Ti2Ru5B4 [Pbam] was studied in r2SCAN, where its nearest neighbours (B–B) equals 1.75 Å, its nearest neighbours (Ru–B) equals 2.12 Å and its nearest neighbours (Ti–Ru) equals 2.62 Å.